Calculated properties

crystal	symmetry	case	theory	remark	result
Pt₂AgZn	P4/mmm	-	PET-OMat-S (machine-learned potential)	-	elastic modulus C44 63.76 GPa; ν_VRH 0.365; v_L (polycrystal) 3.852 km/s; aggregate shear-wave velocity V_S 1.774 km/s; Debye temperature (elastic) 238.2 K
PtS₂Cl₆	P-1	-	DD-PBE0	-	theoretical E_g^dir 3.684 eV
2H-tungsten disulphide	P6₃/mmc	under +3.6% shear between [0001] and [11-20]	r2SCAN+D3(BJ)	-	mean distance to the closest neighbouring atom 2.403 Å; smallest first-neighbour distance of sulfur 2.403 Å; distance from S to its farthest first-shell neighbor 2.406 Å
Ag₄NiAu	P4/mmm	-	MACE-MPA-0 (machine-learned potential)	-	elastic modulus C44 45.29 GPa; ν_VRH 0.361; v_L (polycrystal) 3.474 km/s; aggregate shear-wave velocity V_S 1.618 km/s; Debye temperature (elastic) 211.7 K
NbMoS₃Se	P3m1	-	GFN1-xTB (tight binding)	doubtful: it relaxed to a cell whose proportions differ from the given one's by over 8%	DOS near E_F (about ±0.2 eV) 0.789 states/eV per atom
Cs₃OI	Pm-3m	-	revTPSS	-	theoretical electronic band gap 0.67 eV
TlGaAlP₃	P3m1	-	DFT (PBEsol)	-	formation enthalpy -0.21 eV per atom
RbNaSn₂Cl₆	R3	-	PET-MAD-S 1.6 (machine-learned potential)	-	elastic modulus C44 4.53 GPa; ν_VRH 0.314; v_L (polycrystal) 2.022 km/s; aggregate shear-wave velocity V_S 1.053 km/s; Debye temperature (elastic) 109.6 K
Ba₃PtO₄	I4/mmm	+1% (001) biaxial strain, out-of-plane dimension fixed	hybrid DFT (HSE06)	without LO-TO splitting	highest optical phonon frequency at Γ 614 cm-1
HfPtPdCu	I-4m2	-	rMS-RPBEl	-	DOS near E_F (about ±0.2 eV) 0.352 states/eV per atom; Fermi velocity averaged over the Fermi surface 5.683 10⁵ m/s
Hf₃NbC₂N₂	P-6m2	lattice fixed to that of Hf₃ZrC₂N₂	DFT (PBEsol)	-	phonon contribution to the basal-plane electrical resistivity at 300 K 33.41 micro-ohm cm; ρ_c (phonon-limited, 300 K) 27.74 micro-ohm cm; electron-phonon mass enhancement parameter λ 0.376; electron MFP at 300 K 7.093 nm
TiNbMoZn	P4mm	uniaxially strained by -2% along [001]	DFT (r2SCAN)	-	lowest zone-centre optic mode frequency (negative when imaginary) 144.3 cm-1
CrTaAs₂	P-3m1	-	DFT (PBEsol)	-	aggregate shear-wave velocity V_S 2.778 km/s; Debye temperature (elastic) 361.5 K
HfGe₃O₈	P2/m	-	PET-OMat-S (machine-learned potential)	-	volume per atom 10.5 Å^3/atom
Sc₃CoNiPt	I4/mmm	-	hybrid DFT (HSE06)	doubtful	volume per atom 16.8 Å^3/atom
Sn₃ZnSSe₃	R3m	-	DFT (PBEsol)	-	volume per atom 24.0 Å^3/atom
HfVGe₂	Imm2	-	MS-PBEl	doubtful: the cell isn't fully relaxed	volume per atom 17.6 Å^3/atom
CrRh2	Immm	-	hybrid DFT (HSE06)	not the ground state; doubtful	theoretical electronic band gap 0.00 eV
SrMgCu	P4/nmm	-	DFT (PBEsol)	-	DOS near E_F (about ±0.2 eV) 0.670 states/eV per atom; Hill shear modulus 12.55 GPa; VRH Young's modulus 33.30 GPa; elastic modulus C11 46.95 GPa; elastic modulus C12 26.56 GPa; elastic modulus C13 26.38 GPa
RbTlCuAuI₄	C2	-	PBEsol+D3(BJ)	doubtful: it includes the strain energy of another functional's geometry	formation enthalpy -0.67 eV per atom
SnAs₂Se₂Te₂	R3m	lattice fixed to that of SnSb₂Se₂Te₂	rVV10	-	mean distance to the closest neighbouring atom 2.909 Å; mean radius of the first coordination shell around the arsenic site 2.904 Å
CuAl7	Pmmm	-	EAM (force field)	-	volume per atom 16.1 Å^3/atom
SrGeTeO₆	P312	-	G0W0+BSE	-	lowest direct exciton binding energy 1.263 eV; lowest bright exciton energy 5.471 eV; index of refraction at 589 nm (excitons included) 1.805
Y₂In	P6₃/mmc	-	DFT (r2SCAN)	without LO-TO splitting	highest optical phonon frequency at Γ 168 cm-1